DFT results

Compound; Space group; Case; Theory; Remark; Isotropic ¹¹B hyperfine coupling constant [MHz]; A_dip(¹¹B) (A∥ = A_iso + 2A_dip) [MHz]
h-BN; P6₃/mmc, no. 194; (B_{N}–B_{N}) defect complex, at the measured lattice, charge +1, spin 1/2, about Cs symmetry, nucleus: B with 3 N at 1.40 to 1.43 Å, 3.83 Å from the atom with the most spin; r2SCAN on HSE06 geometries; in a test radical the isotropic part was over 25% off the all-electron value; -4.78; 0.67